compound	space group	case	method	result	measured
orthorhombic VPtMgO4	Imma, #74	-	PBE+U	maximum site-projected spin moment 1.940 μ_B	-
Ba3SnTi2O9	P4/mmm	at 8 GPa	GGA-PBE	cell length a 4.014 Å; lattice constant c 12.00 Å; crystal density 6.615 g/cc; average nearest-neighbor distance ⟨dNN⟩ 2.146 Å; shortest Ba nearest-neighbour distance 2.804 Å; longest Ba bond length in the first coordination shell 2.892 Å	-
cubic SnCrSr2O6	Fm-3m, #225	-	HSE	net magnetic moment μ 0.20 μ_B/atom	-
polar orthorhombic HfO2	Pca21, #29	at 2.5 GPa	r²SCAN	cell length a 5.203 Å; b 4.993 Å; lattice constant c 5.018 Å; crystal density 10.72 g/cc; average nearest-neighbor distance ⟨dNN⟩ 2.048 Å; shortest O nearest-neighbour distance 2.020 Å	HfO2 (phase not stated) at ambient pressure: density = 10.01 g/cm³